DFT results

compound, case, theory, shortest H-Cu distance [Å], Bader charge of the H solute [e], "expansion normal to the boundary, relative to the clean one [Å]"
H solute at the fcc Cu Σ5 (001) twist boundary, "interstitial, 1.56 solute atoms/nm²", r2SCAN, 1.71, -0.26, 0.03